Simulation summary

Li4Dy3TmTe8 (R-3m, No. 166) | r²SCAN+rVV10 shifted to the HSE06 gap (remark: 4f levels left out) | calculated onset above band gap: 1.26 eV | onset of direct absorption at 10 per μm: 2.89 eV | direct absorption at 589 nm: 0.029 per μm | efficiency of an ideal solar cell 0.5 μm thick by direct absorption: 4.3 %